DFT results

According to PBEsol, the band of the O-H stretch of weakly hydrogen-bonded OH bonded to Si (3 modes per cell) at the reacting site before the step La-O-H* + HfCl4 → La-O-HfCl3* + HCl (earlier: LaCp3 binds at O-H and loses Cp as CpH, then H2O replaces the grafted group's Cp with OH, releasing CpH (twice)) on α-cristobalite SiO2(101) with 4.9 single silanols per nm² (1.6 nm² cell) (remark: not checked against measurements; other bonds also changed, which the equation doesn't show) has an absolute IR intensity A per cell (E-field perpendicular to the surface) of 21 km/mol.
According to HSE06 on r2SCAN geometries, a Ga atom (bonded to 5 O; 3.83 Å from the defect) at interstitial H (charge +1; as a hydroxyl; nearest metals Ga at 2.5 Å, In at 2.6 Å, Ga at 2.7 Å, Ga at 2.8 Å and In at 3.2 Å) in amorphous In-Ga oxide (In:Ga = 1:2) (remark: such values missed their lab check; a learned potential made the glass) has a ⁷¹Ga QCC (C_Q) of -13.4 MHz.